Computed values

Task: estimate the LDA result for Ni occupying Al sites at a symmetric tilt boundary in CsCl-type RuAl (Σ = 5, boundary plane (310), tilt axis [001]) (segregant areal density 1.18 nm^-2) (remark: the functionals differ on the solute's moment).
Answer: magnetic moment of the Ni impurity 0.00 Bohr magnetons